DFT results

We ran RPBE on Si$_{2}$H$_{6}$ adsorbed on the clean Co(0001) surface (molecular adsorption, coverage 1.19 nm⁻²) (remark: partly dissociated, with a bond stretched by over 18%; at best metastable, as a reacted form is lower in r2SCAN+rVV10) and found that its closest bonding distance of adsorbate Si to surface Co is 2.23 Å. When the band of the symmetric Ge-H stretch of GeH3 bonded to Si (one mode per cell) at the reacting site after the step GeH4(g) → GeH3* + H* (at the two atoms of one dimer (bare Si and bare Si)) on (2×1) reconstruction of clean Si(001) (lateral cell size 2.4 nm²) is calculated with GGA-PBEsol (remark: the product may have lower forms), the band position (harmonic approximation) is 2063 cm⁻¹. When the reaction [C4H10O3Si]H* + MoO2Cl2 → [C4H10O3Si]MoO2Cl* + HCl at a full inhibitor layer of butyltrihydroxysilane (bound by Si(nBu)(OH)3 + OH* → SiC4H11O3* + H2O; 3.6 per nm²) on amorphous Al$_{2}$O$_{3}$ with 7.2 OH/nm² (lateral cell area: 1.11 nm²) is calculated with HSE06-D3(BJ)//r2SCAN+rVV10 (remark: not checked against measurements; an unconfirmed saddle; one patch of a glass that a learned potential made; the slab has a lower form), the ΔE$_{TS}$ (vs. separated reactants) is 0.10 eV and the energy barrier with respect to the adsorbed state is 0.87 eV. We ran LDA on Te-substituted HfO$_{2}$ (monoclinic, P21/c) with a Te cation fraction of 6.25% (0 GPa, Hf$_{30}$Te$_{2}$O$_{64}$ quasirandom supercell, single configuration) (remark: not checked against measurements) and found that its E − E_Pca2_1 is -50.1 meV per formula unit. When the splitting of adsorbed SiCl2CH3 into adsorbed SiClCH3 and one chlorine adatom on the silicon-terminated (210) face of TiSi (axis lengths b < c < a) is calculated with RPBE//rev-vdW-DF2, the E$_{a}$ from the adsorbed reactant is 0.12 eV. We ran rev-vdW-DF2 on SiHCl$_{3}$(ads) → SiHCl$_{2}$(ads) + Cl(ads) on Si-terminated IrSi(011) (axes b < a < c) (remark: this method missed its lab check; the path may rise further; only an estimate, as no saddle converged) and found that its E$_{a}$ from the adsorbed reactant is 0.12 eV and its transition-state energy relative to the gas-phase reactant is -0.36 eV. We ran transition-state theory on rev-vdW-DF2//r2SCAN+rVV10 on the reaction Hf(NEtMe)4 → Hf(NEtMe)3* + NEtMe* (Hf(NEtMe)4 = tetrakis(ethylmethylamido)hafnium) at a full inhibitor layer of acetic acid (bound by AcOH → C2H3O2* + ½ H2; 7.4 per nm²) on bare W(110) surface (1.48 nm² surface unit cell, gas-phase pressure of 10 Pa) (remark: not checked against measurements; a surface atom is drawn up, over an unknown barrier; from a constrained structure, not a true saddle; the inhibitors move aside, over an unknown barrier; with estimated vibrations) and found that its log10 of the rate constant from the adsorbed state in s⁻¹ at 250 °C is -60.4. When an O atom (neighbours Zn at 2.01 Å (which has 4 O), Zn at 2.03 Å (4 O), In at 2.20 Å (5 O), In at 2.32 Å (6 O); 3.14 Å from the defect) at an O vacancy (charge +1; the missing O was bonded to 4 Zn; nearest metals Zn at 1.9 Å, Zn at 2.1 Å, Zn at 2.3 Å, Zn at 2.4 Å and Zn at 3.4 Å) in amorphous In-Zn mixed oxide with a molar In-to-Zn ratio of 1:3 is calculated with HSE06 on r2SCAN geometries (remark: not checked against measurements; a learned potential made the glass; the structure isn't a minimum in HSE06; it may ionize in a larger cell; this form is never the stable one in HSE06), the contact hyperfine parameter for O-17 is -35.4 MHz, the ¹⁷O hyperfine coupling A$_{xx}$ (smallest-magnitude principal value) is -30.1 MHz, the intermediate-magnitude principal value of the ¹⁷O hyperfine tensor is -30.2 MHz and the principal ¹⁷O hyperfine coupling constant of largest magnitude is -46.1 MHz. When a native oxygen interstitial (O$_\text{i}$) in bixbyite indium(III) oxide (in the q = +2 charge state) is calculated with r²SCAN, the Bader charge on a single O atom at 3.4 Å from the defect centre is -1.28 e, the Bader charge on a single O atom at 3.5 Å from the defect centre is -1.28 e, the Bader charge on a single O atom at 3.6 Å from the defect centre is -1.27 e, the Bader charge on a single In atom at 3.7 Å from the defect centre is 1.92 e, the Bader charge on a single O atom at 4.1 Å from the defect centre is -1.27 e and the Bader charge on a single In atom at 4.3 Å from the defect centre is 1.89 e. When a Ga atom (bonded to 5 O; 2.51 Å from the defect) at interstitial H (charge -1; as a hydroxyl; nearest metals Ga at 2.5 Å, Ga at 2.5 Å, Ga at 2.8 Å, Ga at 3.0 Å and Ga at 3.0 Å) in a-Ga$_{2}$O$_{3}$ is calculated with r²SCAN (remark: such values missed their lab check; a learned potential made the glass; metals trap two of the electrons, and in HSE06 such forms are almost never as stable as charge +1; includes a lasting rearrangement of the glass), the C_Q(⁷¹Ga) is -19.3 MHz and the quadrupolar asymmetry parameter η$_{Q}$ is 0.87. We ran r²SCAN on an O atom (bonded to 3 Ga; 3.23 Å from the defect) at an O vacancy holding two H (charge +2; as one H on metal and a hydroxyl; the missing O was bonded to 2 Ga and 2 Zn; nearest metals Ga at 1.8 Å, Zn at 2.2 Å, Ga at 2.3 Å, Zn at 2.5 Å and Ga at 3.2 Å) in amorphous Ga-Zn mixed oxide with a molar Ga-to-Zn ratio of 5:1 (remark: such values missed their lab check; a learned potential made the glass) and found that its ¹⁷O C_Q is 4.97 MHz and its quadrupolar asymmetry parameter η$_{Q}$ is 0.71. When the gas-phase reaction CrO3 → CrO2 + O is calculated with r2SCAN-D4//PBE0-D3(BJ) (remark: not checked against measurements), the reaction enthalpy for bond cleavage at 298 K is 486.7 kJ/mol.